Formula & Space group & Case & Functional & κ_l,avg (300 K, BTE, r2SCAN, mass of one element modified) [W/(m K)] & Phonon thermal conductivity κ_ph in the highest-κ direction at 300 K, from the Boltzmann equation with r2SCAN and a modified mass for one element [W/(m K)] & κ_lat along the lowest-conductivity axis (T = 300 K, BTE, r²SCAN, mass of one atomic species changed) [W/(m K)] & Ratio of maximum to minimum directional lattice thermal conductivity at 300 K from the Boltzmann transport equation with r2SCAN and an altered atomic mass for one element & r2SCAN BTE isotope-pure κ_ph at T = 300 K, averaged over directions, with one element assigned a different mass [W/(m K)] & Mean phonon Γ/ω at 300 K (r2SCAN BTE, atomic mass of one species altered) [%] \\
\hline
MgSnP2 & I-42d & temperature: 300, mass of: Mg, mass: 300.0 & Boltzmann equation in r²SCAN, with Mg's mass set to 300 & 12.88 & 13.45 & 12.60 & 1.07 & 14.74 & 0.38 \\